First-principles data

| formula | symmetry | case | functional | remark | result |
|---|---|---|---|---|---|
| IrCo4Ni | P3m1 | - | MACE-MPA-0 (machine-learned potential) | - | GH 106.5 GPa; VRH-averaged elastic modulus E 275.7 GPa; elastic stiffness c11 407.8 GPa; elastic stiffness c12 171.3 GPa; elastic stiffness c13 120.3 GPa; elastic stiffness c33 381.9 GPa |
| ScNb2Al4 | I4/mmm | - | PET-OMat-S (machine-learned potential) | - | GH 70.65 GPa; VRH-averaged elastic modulus E 173.6 GPa; elastic stiffness c11 194.9 GPa; elastic stiffness c12 74.19 GPa; elastic stiffness c13 65.77 GPa; elastic stiffness c33 163.3 GPa |
| CoPd3Ge2 | P3m1 | - | PET-OMat-S (machine-learned potential) | - | GH 24.12 GPa; VRH-averaged elastic modulus E 68.36 GPa; elastic stiffness c11 201.8 GPa; elastic stiffness c12 175.1 GPa; elastic stiffness c13 108.9 GPa; elastic stiffness c33 134.3 GPa |
| InGa5Te3Se3 | Cm | - | PET-OMat-S+D3(BJ) (machine-learned potential) | - | GH 15.64 GPa; VRH-averaged elastic modulus E 38.90 GPa; Poisson's ratio (Voigt–Reuss–Hill average) 0.243 |
| ordered Hg0.5Cd0.5Se0.5Te0.5 | P-4m2 | - | PBEsol | - | GH 14.03 GPa; VRH-averaged elastic modulus E 38.24 GPa; elastic stiffness c11 70.22 GPa; elastic stiffness c12 29.49 GPa; elastic stiffness c13 40.61 GPa; elastic stiffness c33 55.20 GPa |
| SrPbTe2 | P4/mmm | - | SG4 | - | GH 21.28 GPa; VRH-averaged elastic modulus E 54.29 GPa; elastic stiffness c11 69.77 GPa; elastic stiffness c12 42.00 GPa; elastic stiffness c13 8.63 GPa |
| Hg3Zn3Se5Te | P3m1 | - | PBEsol | - | GH 17.91 GPa; VRH-averaged elastic modulus E 48.35 GPa; elastic stiffness c11 75.12 GPa; elastic stiffness c12 43.07 GPa; elastic stiffness c13 36.97 GPa; elastic stiffness c33 100.1 GPa |
| Ba3GeO | Pm-3m | - | MACE-MPA-0 (machine-learned potential) | - | GH 21.99 GPa; VRH-averaged elastic modulus E 55.99 GPa; elastic stiffness c11 78.57 GPa; elastic stiffness c12 22.39 GPa; elastic stiffness c44 18.66 GPa; Poisson's ratio (Voigt–Reuss–Hill average) 0.273 |
| Ni7Ge | P-6m2 | - | SevenNet-l3i5 (machine-learned potential) | - | GH 65.94 GPa; VRH-averaged elastic modulus E 177.9 GPa; elastic stiffness c11 292.2 GPa; elastic stiffness c12 167.5 GPa; elastic stiffness c13 130.6 GPa; elastic stiffness c33 325.1 GPa |
| In4P3Bi | I-42m | - | PET-OMAD-S (machine-learned potential) | - | GH 25.05 GPa; VRH-averaged elastic modulus E 64.93 GPa; elastic stiffness c11 74.41 GPa; elastic stiffness c12 42.67 GPa; elastic stiffness c13 42.11 GPa; elastic stiffness c33 74.59 GPa |
| Lu2ScInN | P4/mmm | in the Y2ScInN lattice | PET-OMat-S (machine-learned potential) | - | GH 62.43 GPa; VRH-averaged elastic modulus E 146.8 GPa; elastic stiffness c11 146.4 GPa; elastic stiffness c12 31.18 GPa; elastic stiffness c13 41.05 GPa; elastic stiffness c33 162.9 GPa |
| wolframite-type GaTaO4 | P2/c | - | PET-OMAD-S (machine-learned potential) | - | GH 86.20 GPa; VRH-averaged elastic modulus E 226.9 GPa; Poisson's ratio (Voigt–Reuss–Hill average) 0.316; longitudinal sound velocity vl (polycrystalline) 6.254 km s⁻¹; vt (polycrystal) 3.242 km s⁻¹; Debye temperature derived from elastic moduli 491.5 K |
| NiLu2S4 | Fd-3m | - | PET-OMat-S (machine-learned potential) | not the ground state | GH 15.53 GPa; VRH-averaged elastic modulus E 43.08 GPa; elastic stiffness c11 87.92 GPa; elastic stiffness c12 51.01 GPa; elastic stiffness c44 13.84 GPa; Poisson's ratio (Voigt–Reuss–Hill average) 0.387 |
| CoMn | P4/mmm | in the IrMn lattice | HSE06 | doubtful | GH 51.74 GPa; VRH-averaged elastic modulus E 126.8 GPa; Poisson's ratio (Voigt–Reuss–Hill average) 0.226; longitudinal sound velocity vl (polycrystalline) 4.726 km s⁻¹; vt (polycrystal) 2.813 km s⁻¹; Debye temperature derived from elastic moduli 380.6 K |
| CuAsTe | Pbcn | - | PET-OMat-S (machine-learned potential) | - | GH 20.03 GPa; VRH-averaged elastic modulus E 53.44 GPa; Poisson's ratio (Voigt–Reuss–Hill average) 0.334; longitudinal sound velocity vl (polycrystalline) 3.721 km s⁻¹; vt (polycrystal) 1.857 km s⁻¹; Debye temperature derived from elastic moduli 211.1 K |
| Co6CuAu | P2/m | - | EAM (force field) | - | GH 52.11 GPa; VRH-averaged elastic modulus E 141.2 GPa; Poisson's ratio (Voigt–Reuss–Hill average) 0.354; longitudinal sound velocity vl (polycrystalline) 4.670 km s⁻¹; vt (polycrystal) 2.218 km s⁻¹; Debye temperature derived from elastic moduli 324.2 K |
| Co2Rh5Pt | I4/mmm | - | PET-OMat-S (machine-learned potential) | - | GH 121.7 GPa; VRH-averaged elastic modulus E 303.4 GPa; elastic stiffness c11 379.0 GPa; elastic stiffness c12 66.81 GPa; elastic stiffness c13 148.3 GPa; elastic stiffness c33 312.9 GPa |
| LaPdSi2 | Cmcm | - | HSE06 | - | GH 58.42 GPa; VRH-averaged elastic modulus E 149.6 GPa; Poisson's ratio (Voigt–Reuss–Hill average) 0.281; longitudinal sound velocity vl (polycrystalline) 5.459 km s⁻¹; vt (polycrystal) 3.014 km s⁻¹; Debye temperature derived from elastic moduli 371.7 K |
| KInBiH | P3m1 | - | r²SCAN | - | GH 13.37 GPa; VRH-averaged elastic modulus E 32.96 GPa; elastic stiffness c11 57.09 GPa; elastic stiffness c12 18.65 GPa; elastic stiffness c13 10.16 GPa |
| Fe3Ir13 | Amm2 | - | PET-OMat-S (machine-learned potential) | - | GH 176.1 GPa; VRH-averaged elastic modulus E 365.2 GPa; Poisson's ratio (Voigt–Reuss–Hill average) 0.037; longitudinal sound velocity vl (polycrystalline) 4.312 km s⁻¹; vt (polycrystal) 2.990 km s⁻¹; Debye temperature derived from elastic moduli 401.2 K |
| CaZnGa3 | I-4m2 | - | PET-MAD-S 1.6 (machine-learned potential) | - | GH 30.88 GPa; VRH-averaged elastic modulus E 78.90 GPa; elastic stiffness c11 106.2 GPa; elastic stiffness c12 27.79 GPa; elastic stiffness c13 34.79 GPa; elastic stiffness c33 128.4 GPa |
| Sr2UZnO6 | Fm-3m | - | r²SCAN | - | GH 50.89 GPa; VRH-averaged elastic modulus E 135.1 GPa; elastic stiffness c11 199.2 GPa; elastic stiffness c12 95.31 GPa; elastic stiffness c44 50.22 GPa |
| Ru3Rh4Co | Amm2 | - | SevenNet-l3i5 (machine-learned potential) | - | GH 84.63 GPa; VRH-averaged elastic modulus E 228.8 GPa; Poisson's ratio (Voigt–Reuss–Hill average) 0.352; longitudinal sound velocity vl (polycrystalline) 5.630 km s⁻¹; vt (polycrystal) 2.691 km s⁻¹; Debye temperature derived from elastic moduli 376.1 K |
| FeSi-type PdAl | - | - | PET-OMAD-S (machine-learned potential) | - | GH 66.35 GPa; VRH-averaged elastic modulus E 173.6 GPa; elastic stiffness c11 247.6 GPa; elastic stiffness c12 102.1 GPa; elastic stiffness c44 62.41 GPa; Poisson's ratio (Voigt–Reuss–Hill average) 0.308 |
| MnAlB | Cmmm | - | MACE-MPA-0 (machine-learned potential) | - | GH 92.95 GPa; VRH-averaged elastic modulus E 239.1 GPa; Poisson's ratio (Voigt–Reuss–Hill average) 0.286; longitudinal sound velocity vl (polycrystalline) 8.207 km s⁻¹; vt (polycrystal) 4.493 km s⁻¹; Debye temperature derived from elastic moduli 667.7 K |
| CsSbSeTe | R3m | - | PET-OMAD-S (machine-learned potential) | - | GH 15.23 GPa; VRH-averaged elastic modulus E 39.21 GPa; elastic stiffness c11 49.97 GPa; elastic stiffness c12 17.83 GPa; elastic stiffness c13 21.55 GPa; elastic stiffness c33 55.57 GPa |
| TaCoNi2 | P4/mmm | - | EAM (force field) | - | GH 87.51 GPa; VRH-averaged elastic modulus E 231.7 GPa; elastic stiffness c11 295.8 GPa; elastic stiffness c12 185.2 GPa; elastic stiffness c13 179.9 GPa; elastic stiffness c33 289.8 GPa |
| Ac2SeTeH2 | P-3m1 | - | SevenNet-l3i5 (machine-learned potential) | - | GH 28.08 GPa; VRH-averaged elastic modulus E 71.14 GPa; elastic stiffness c11 84.82 GPa; elastic stiffness c12 32.78 GPa; elastic stiffness c13 29.61 GPa; elastic stiffness c33 105.4 GPa |
| BaSrPb2S4 | P2/m | on the lattice of BaSrPb2Se4 | PBEsol | - | GH 23.95 GPa; VRH-averaged elastic modulus E 57.98 GPa; Poisson's ratio (Voigt–Reuss–Hill average) 0.211; longitudinal sound velocity vl (polycrystalline) 3.540 km s⁻¹; vt (polycrystal) 2.143 km s⁻¹ |
| Fe5Ga | P-3m1 | - | PET-OMat-S (machine-learned potential) | - | GH 56.10 GPa; VRH-averaged elastic modulus E 147.4 GPa; elastic stiffness c11 255.8 GPa; elastic stiffness c12 91.63 GPa; elastic stiffness c13 51.34 GPa; elastic stiffness c33 286.6 GPa |
| Na2AgBiS4 | P2 | - | PET-OMAD-S (machine-learned potential) | - | GH 17.52 GPa; VRH-averaged elastic modulus E 44.86 GPa; highest zone-center phonon frequency of the computed cell 300.5 cm-1; Poisson's ratio (Voigt–Reuss–Hill average) 0.280; longitudinal sound velocity vl (polycrystalline) 3.482 km s⁻¹; vt (polycrystal) 1.924 km s⁻¹ |
| ZrIrAl | P-62m | - | PET-MAD-S 1.6 (machine-learned potential) | - | GH 61.32 GPa; VRH-averaged elastic modulus E 163.1 GPa; elastic stiffness c11 258.9 GPa; elastic stiffness c12 101.3 GPa; elastic stiffness c13 146.7 GPa; elastic stiffness c33 161.8 GPa |